Relaxed structures from a DFT study of Bi on P's site at the In core of the 30° Shockley partial in InP (F-43m)

They can include metastable forms and reference structures, such as a clean host or a free molecule. Learned potentials proposed many of the starting structures, and made any amorphous part.

The defect in the dipole's cell (BiIn288P287, charge +2), relaxed in r2SCAN:
576
Lattice="22.3452 -20.4671 0.9988 21.172 20.4671 -0.9253 0 0 16.707" pbc="T T T"
P 13.007 9.772 -0.402
In 27.537 7.241 -0.252
P 27.509 9.79 -0.254
In 15.433 10.619 -0.273
In 29.907 10.647 -0.337
P 15.473 13.188 -0.252
P 17.892 6.39 -0.225
P 25.139 6.381 -0.189
In 20.308 7.231 -0.189
P 20.282 9.786 -0.206
In 22.694 10.634 -0.202
P 22.698 13.19 -0.165
In 17.897 14.044 -0.172
In 25.104 14.042 -0.2
P 22.806 2.972 -0.102
In 25.204 3.829 -0.129
P 17.977 16.607 -0.077
P 25.133 16.595 -0.118
In 20.404 17.471 -0.059
In 15.857 0.442 0.036
In 22.943 0.42 0.037
P 13.52 -0.479 0.14
In 20.696 -2.979 0.174
In 27.988 -2.984 0.244
Bi 32.994 -3.723 0.275
In 13.547 -3.032 0.292
P 30.489 -7.288 0.395
In 11.175 -6.561 0.482
In 32.948 -6.564 0.5
P 11.225 -4.048 0.493
P 8.737 -7.281 0.621
In 6.349 -3.003 0.736
In 35.667 -2.945 0.859
P 6.392 -0.441 0.87
In 4.06 0.471 0.99
P 42.956 -0.436 1.102
P 35.787 -0.386 1.209
In 40.57 0.439 1.168
P 4.406 3.004 1.241
In 6.86 3.828 1.304
P 6.918 6.383 1.421
In 35.994 3.939 1.472
P 35.979 6.47 1.541
P 9.974 -0.636 1.63
In 33.569 0.654 1.609
In 9.358 7.188 1.621
P 11.891 2.919 1.718
P 33.575 3.145 1.693
In 31.144 7.294 1.713
P 31.133 9.834 1.736
In 11.806 10.611 1.691
In 14.302 3.82 1.846
P 14.245 6.375 1.768
P 28.755 6.414 1.835
P 16.654 9.786 1.826
In 26.304 10.639 1.84
In 28.787 3.868 1.877
P 21.52 6.382 1.907
In 16.667 7.226 1.855
In 23.926 7.233 1.896
P 23.9 9.787 1.884
In 19.073 10.632 1.881
P 19.095 13.192 1.917
P 26.303 13.191 1.874
In 21.511 14.046 1.934
P 19.179 2.979 1.957
P 26.415 2.976 1.967
In 21.587 3.829 1.973
P 21.577 16.604 2.025
In 23.987 17.472 1.997
P 24.184 -0.436 2.125
P 31.369 -0.39 2.122
In 12.243 0.41 2.143
In 19.343 0.431 2.137
In 26.577 0.427 2.103
In 21.95 -16.609 2.242
P 16.945 -0.426 2.186
P 19.535 -17.47 2.285
P 22.008 -14.053 2.331
In 24.426 -13.205 2.339
In 21.995 -6.386 2.34
P 21.924 -3.831 2.265
In 17.098 -2.977 2.299
In 24.333 -2.989 2.275
In 17.22 -13.168 2.385
P 17.204 -10.622 2.42
P 24.444 -10.645 2.372
In 19.616 -9.781 2.372
In 26.864 -9.806 2.42
P 19.584 -7.229 2.356
P 26.858 -7.241 2.39
In 14.751 -6.397 2.445
P 14.706 -3.844 2.407
P 29.196 -3.827 2.392
In 29.283 -6.401 2.469
In 9.962 -3.099 2.475
P 31.724 -10.704 2.567
In 12.374 -9.806 2.562
P 12.355 -7.262 2.607
P 34.18 -7.285 2.645
In 31.592 -2.944 2.563
In 7.531 -6.43 2.715
In 36.607 -6.432 2.828
P 7.56 -3.881 2.774
In 7.824 0.43 2.801
P 36.724 -3.858 2.977
In 39.154 -3.008 3.039
P 2.976 -0.436 3.098
P 39.323 -0.44 3.235
In 0.593 0.443 3.156
In 36.982 0.52 3.326
P 8.135 2.928 3.376
P 37.118 3.052 3.564
In 10.593 3.717 3.747
P 10.585 6.3 3.733
In 34.781 7.283 3.654
In 32.327 3.954 3.796
P 32.362 6.48 3.793
In 13.006 7.186 3.846
P 13.018 9.757 3.795
In 29.92 10.669 3.83
In 27.537 7.258 3.923
P 27.52 9.808 3.92
In 15.436 10.625 3.909
P 15.462 13.194 3.934
P 15.525 2.968 3.971
P 29.979 3.043 3.992
In 17.949 3.819 4.03
In 25.199 3.838 4.044
P 17.886 6.376 3.954
P 25.143 6.39 3.983
In 20.303 7.226 3.99
P 20.285 9.784 3.97
In 22.697 10.638 3.976
P 22.716 13.197 4.011
In 17.89 14.035 4.008
In 25.124 14.059 3.977
P 22.807 2.975 4.068
P 17.978 16.596 4.122
P 25.195 16.619 4.058
In 20.395 17.466 4.127
P 20.578 -0.435 4.21
P 27.775 -0.441 4.22
In 15.659 0.425 4.237
In 22.966 0.425 4.196
In 30.119 0.516 4.173
P 23.133 -17.468 4.329
In 25.557 -16.608 4.336
In 20.712 -2.986 4.347
In 18.368 -16.586 4.388
P 25.628 -14.052 4.432
In 20.812 -13.189 4.425
P 23.206 -7.235 4.437
In 18.376 -6.39 4.447
P 18.313 -3.838 4.379
P 25.54 -3.839 4.393
In 27.948 -2.998 4.448
P 13.22 -0.434 4.368
P 18.397 -14.035 4.467
In 28.054 -13.213 4.5
P 20.814 -10.634 4.46
P 28.087 -10.649 4.519
In 16.002 -9.79 4.521
In 23.23 -9.792 4.457
P 15.972 -7.242 4.516
In 25.625 -6.4 4.466
In 13.473 -2.983 4.473
P 13.599 -10.649 4.616
In 30.516 -9.815 4.633
P 30.523 -7.235 4.578
P 32.974 -3.766 4.619
In 11.112 -6.351 4.668
In 32.944 -6.365 4.68
P 11.057 -3.763 4.685
P 8.732 -7.25 4.794
In 6.438 -2.995 4.905
In 35.426 -2.993 5.017
P 6.738 -0.437 4.995
In 4.295 0.432 5.133
P 42.877 -0.439 5.28
P 35.697 -0.423 5.366
In 40.497 0.444 5.35
P 4.447 2.985 5.408
In 6.886 3.817 5.461
P 6.933 6.379 5.583
In 35.983 3.945 5.686
P 35.973 6.476 5.742
In 9.366 7.199 5.788
In 11.798 10.654 5.85
In 33.53 0.687 5.888
P 11.843 2.884 5.926
P 33.557 3.17 5.889
In 31.134 7.303 5.89
P 31.129 9.841 5.904
In 14.276 3.786 6.038
P 14.236 6.348 5.955
P 28.744 6.428 6.012
In 16.659 7.213 6.032
P 16.654 9.776 6.003
In 26.303 10.634 6.016
P 19.186 2.977 6.129
P 26.395 2.98 6.142
In 21.593 3.827 6.148
In 28.762 3.886 6.08
P 21.523 6.38 6.081
In 23.929 7.23 6.073
P 23.901 9.783 6.06
In 19.074 10.625 6.058
P 19.099 13.185 6.091
P 26.299 13.184 6.056
In 21.514 14.045 6.105
P 21.588 16.603 6.195
In 23.996 17.483 6.157
P 16.966 -0.437 6.281
P 24.145 -0.44 6.305
P 31.356 -0.439 6.272
In 19.357 0.428 6.271
In 26.527 0.429 6.279
In 21.938 -16.605 6.424
P 19.521 -17.47 6.469
P 22.002 -14.05 6.508
In 24.419 -13.195 6.517
P 24.443 -10.639 6.548
P 19.577 -7.231 6.542
In 21.988 -6.391 6.522
P 14.705 -3.854 6.532
P 21.908 -3.836 6.453
P 29.234 -3.827 6.55
In 17.095 -2.987 6.452
In 24.313 -2.991 6.464
In 17.216 -13.169 6.572
P 17.201 -10.622 6.608
In 19.612 -9.783 6.555
In 26.866 -9.802 6.599
P 26.856 -7.239 6.567
In 14.756 -6.406 6.602
In 29.279 -6.398 6.649
In 31.666 -2.999 6.645
In 12.105 0.402 6.565
P 31.729 -10.691 6.74
In 12.373 -9.813 6.697
P 12.357 -7.269 6.694
P 34.165 -7.234 6.793
In 7.527 -6.445 6.904
In 9.929 -3.097 6.914
In 36.593 -6.401 7.011
P 7.532 -3.901 6.994
P 36.643 -3.827 7.116
In 39.095 -3.002 7.195
P 3 -0.422 7.184
In 7.685 0.45 7.227
In 0.607 0.442 7.269
P 39.274 -0.439 7.417
In 36.901 0.468 7.548
P 8.093 2.967 7.577
P 9.934 -0.626 7.741
P 37.098 3.016 7.752
In 34.76 7.311 7.847
In 10.563 3.741 7.942
P 10.577 6.32 7.909
In 32.314 3.967 8.005
P 32.345 6.497 7.967
In 12.999 7.208 8.015
P 13.01 9.782 7.955
In 29.907 10.648 8.008
P 15.56 2.968 8.144
P 29.972 3.018 8.148
P 17.897 6.386 8.13
In 27.53 7.251 8.111
P 20.288 9.782 8.147
P 27.508 9.798 8.1
In 15.435 10.632 8.078
P 15.465 13.201 8.098
In 17.968 3.835 8.203
In 25.195 3.831 8.233
P 25.136 6.383 8.164
In 20.313 7.227 8.167
In 22.699 10.631 8.153
P 22.704 13.186 8.188
In 17.893 14.042 8.177
In 25.108 14.04 8.154
P 25.142 16.593 8.234
In 30.085 0.477 8.311
P 22.799 2.973 8.251
P 17.966 16.604 8.266
In 20.393 17.474 8.289
P 20.53 -0.429 8.396
P 27.729 -0.445 8.368
In 15.862 0.437 8.391
In 22.93 0.422 8.382
P 23.141 -17.471 8.495
In 25.567 -16.611 8.495
In 20.683 -2.98 8.524
P 13.524 -0.48 8.494
In 18.339 -16.603 8.571
P 25.632 -14.055 8.597
P 18.391 -14.049 8.647
In 20.804 -13.197 8.605
P 20.815 -10.642 8.637
In 23.23 -9.797 8.636
P 23.206 -7.241 8.614
In 18.36 -6.384 8.627
In 25.621 -6.4 8.643
P 18.282 -3.83 8.559
P 25.553 -3.843 8.558
In 13.548 -3.033 8.646
In 27.965 -2.993 8.606
In 28.062 -13.225 8.667
P 28.089 -10.658 8.693
In 15.985 -9.78 8.702
P 15.952 -7.229 8.698
P 32.986 -3.767 8.747
P 13.571 -10.609 8.798
In 30.515 -9.814 8.81
P 30.524 -7.236 8.754
In 11.176 -6.561 8.835
P 11.227 -4.048 8.846
In 32.948 -6.355 8.856
P 8.738 -7.28 8.97
In 6.357 -3.003 9.089
In 35.423 -2.933 9.204
P 6.395 -0.441 9.221
In 4.064 0.473 9.339
P 42.936 -0.432 9.435
In 40.542 0.432 9.495
P 35.59 -0.384 9.577
P 4.411 3.006 9.594
In 6.864 3.833 9.656
P 6.922 6.389 9.774
In 35.922 3.908 9.864
P 35.969 6.451 9.906
P 9.975 -0.636 9.984
P 33.517 3.138 10.044
In 9.362 7.198 9.973
In 11.797 10.657 10.024
P 11.893 2.918 10.071
P 14.251 6.369 10.114
In 31.132 7.314 10.071
P 31.128 9.851 10.087
In 14.305 3.815 10.197
P 28.751 6.414 10.187
In 16.67 7.226 10.205
P 16.658 9.786 10.172
P 23.903 9.785 10.241
In 19.077 10.631 10.231
In 26.307 10.639 10.2
P 26.305 13.191 10.23
P 19.183 2.977 10.314
P 26.412 2.978 10.321
In 21.591 3.826 10.334
In 28.793 3.864 10.259
P 21.524 6.38 10.264
In 23.931 7.231 10.256
P 19.098 13.19 10.263
In 21.512 14.046 10.283
In 23.991 17.473 10.343
P 31.247 -0.447 10.367
P 21.583 16.604 10.363
P 16.95 -0.426 10.542
P 24.15 -0.44 10.475
In 12.245 0.409 10.497
In 19.349 0.43 10.495
In 26.536 0.426 10.452
P 19.525 -17.479 10.637
In 21.939 -16.613 10.593
P 21.903 -3.838 10.615
In 24.306 -2.992 10.619
P 22.004 -14.058 10.683
In 17.203 -13.178 10.746
In 24.422 -13.209 10.691
P 24.441 -10.651 10.725
In 19.609 -9.788 10.726
P 26.848 -7.251 10.742
P 19.577 -7.235 10.71
In 21.986 -6.392 10.694
P 29.213 -3.843 10.715
In 17.098 -2.977 10.655
In 31.629 -2.962 10.726
In 33.491 0.67 10.667
P 17.199 -10.63 10.775
In 26.863 -9.812 10.772
In 14.751 -6.395 10.8
In 29.267 -6.405 10.818
P 14.706 -3.842 10.762
In 9.964 -3.099 10.829
P 31.728 -10.692 10.919
In 12.372 -9.8 10.92
P 12.355 -7.256 10.961
P 34.165 -7.23 10.969
In 7.534 -6.433 11.068
P 7.563 -3.883 11.129
In 36.598 -6.405 11.178
In 7.823 0.429 11.154
P 36.66 -3.837 11.272
In 39.111 -3.008 11.36
P 2.972 -0.435 11.442
In 0.586 0.442 11.491
P 39.354 -0.454 11.57
In 36.969 0.388 11.657
P 8.135 2.927 11.729
P 37.097 2.967 11.904
In 34.773 7.292 12.009
In 10.593 3.717 12.098
P 10.585 6.3 12.082
P 13.021 9.753 12.111
In 32.373 4.006 12.164
P 32.346 6.528 12.151
In 13.006 7.184 12.183
In 29.921 10.67 12.19
P 15.527 2.968 12.325
P 30.023 3.011 12.32
P 17.887 6.377 12.307
P 25.149 6.386 12.342
In 20.304 7.227 12.345
In 27.547 7.252 12.285
P 20.285 9.785 12.325
P 27.522 9.803 12.278
In 15.436 10.627 12.251
In 22.697 10.639 12.33
P 15.464 13.193 12.271
In 25.123 14.06 12.331
P 22.814 2.974 12.43
In 17.95 3.82 12.385
In 25.21 3.832 12.408
P 22.715 13.198 12.364
In 17.89 14.033 12.353
P 17.987 16.592 12.427
P 25.192 16.62 12.41
In 30.086 0.449 12.469
In 20.399 17.465 12.459
P 20.583 -0.434 12.572
P 27.721 -0.445 12.561
In 15.662 0.425 12.592
In 22.973 0.424 12.565
P 23.132 -17.47 12.676
In 18.321 -16.615 12.733
In 25.555 -16.61 12.687
P 25.515 -3.853 12.723
P 18.314 -3.836 12.736
In 20.712 -2.985 12.705
In 27.913 -2.997 12.747
P 13.223 -0.433 12.723
P 18.389 -14.057 12.817
P 25.628 -14.054 12.783
In 20.8 -13.202 12.776
P 20.808 -10.645 12.812
In 23.223 -9.801 12.808
P 23.198 -7.244 12.789
In 18.377 -6.388 12.802
In 25.616 -6.409 12.818
P 32.988 -3.73 12.836
In 13.475 -2.982 12.829
In 28.054 -13.213 12.854
P 28.089 -10.649 12.872
In 16.003 -9.786 12.875
P 15.974 -7.239 12.87
P 30.529 -7.233 12.921
P 13.602 -10.639 12.971
In 30.519 -9.812 12.988
In 11.112 -6.349 13.023
In 32.943 -6.327 13.023
P 11.057 -3.761 13.041
P 8.732 -7.249 13.151
In 6.437 -2.997 13.258
P 6.732 -0.438 13.347
In 35.456 -2.968 13.371
In 4.287 0.429 13.483
In 33.593 0.673 13.472
P 42.896 -0.442 13.625
In 40.52 0.439 13.686
P 35.832 -0.459 13.799
P 4.442 2.982 13.759
In 6.883 3.811 13.813
P 6.93 6.372 13.936
In 35.958 3.928 14
P 35.982 6.466 14.08
In 9.363 7.19 14.139
P 33.575 3.117 14.218
In 11.81 10.618 14.174
P 11.84 2.884 14.278
P 14.232 6.351 14.301
In 31.136 7.31 14.256
P 31.129 9.848 14.269
In 14.273 3.788 14.388
In 28.808 3.85 14.401
P 21.524 6.381 14.437
P 28.757 6.404 14.367
In 16.655 7.215 14.382
In 23.931 7.23 14.427
P 16.648 9.777 14.351
P 23.9 9.783 14.415
In 19.069 10.628 14.41
In 26.304 10.633 14.372
P 19.095 13.19 14.442
P 26.297 13.184 14.411
P 31.442 -0.293 14.54
P 19.188 2.979 14.485
P 26.423 2.976 14.501
In 21.595 3.828 14.504
In 21.51 14.048 14.457
P 21.58 16.607 14.541
In 23.99 17.482 14.508
P 16.969 -0.434 14.639
In 19.361 0.43 14.631
In 26.553 0.425 14.649
In 31.507 -2.821 14.678
P 24.165 -0.439 14.676
P 19.521 -17.473 14.805
In 21.934 -16.607 14.768
P 21.919 -3.834 14.808
P 29.171 -3.829 14.847
In 17.099 -2.984 14.81
In 24.327 -2.991 14.814
P 22.001 -14.052 14.858
In 17.217 -13.17 14.916
In 24.417 -13.198 14.868
P 24.44 -10.641 14.899
In 19.615 -9.782 14.907
In 26.863 -9.804 14.949
P 19.581 -7.229 14.896
P 26.857 -7.241 14.917
In 21.992 -6.389 14.876
P 14.708 -3.852 14.887
In 12.103 0.402 14.917
P 17.205 -10.622 14.959
In 12.373 -9.809 15.05
P 12.358 -7.266 15.049
In 14.757 -6.403 14.956
In 29.284 -6.401 14.983
P 31.728 -10.702 15.092
P 34.184 -7.282 15.105
In 7.526 -6.446 15.26
P 7.529 -3.901 15.35
In 9.926 -3.098 15.269
In 36.607 -6.425 15.363
P 36.734 -3.858 15.428
In 39.161 -3.008 15.519
P 2.999 -0.423 15.54
In 0.604 0.44 15.625
In 7.679 0.446 15.58
P 39.369 -0.45 15.786
In 37.022 0.495 15.838
P 8.089 2.964 15.931
P 9.93 -0.626 16.093
P 37.128 3.036 16.071
In 34.77 7.312 16.175
In 10.56 3.738 16.295
In 32.361 3.942 16.289
P 10.574 6.315 16.262
P 32.363 6.478 16.323
In 12.998 7.2 16.367
P 15.555 2.973 16.498
P 30.011 3.018 16.51
In 30.179 0.473 16.632
In 17.964 3.839 16.555
P 27.809 -0.433 16.74
P 23.134 -17.473 16.845
In 25.56 -16.619 16.847
P 20.54 -0.427 16.754
In 18.365 -16.591 16.912
P 25.622 -14.064 16.949
P 18.292 -3.827 16.914
P 25.572 -3.834 16.913
P 18.403 -14.039 16.994
In 20.814 -13.19 16.956
In 28.051 -13.243 17.02
P 28.067 -10.681 17.046
P 20.821 -10.635 16.99
In 23.235 -9.791 16.988
P 23.215 -7.234 16.967
In 18.364 -6.381 16.98
In 25.632 -6.394 16.995
P 13.576 -10.609 17.147
In 15.989 -9.778 17.051
P 15.955 -7.227 17.051
In 30.491 -9.856 17.162
